Simulation summary

TaV3B8 in P6/mmm (ion: B, by: vacancy, directions: 1) was studied in a learned potential (on structures that it relaxed and DFT didn't), where its migration barrier for B by vacancies, by a learned potential equals 1.23 eV.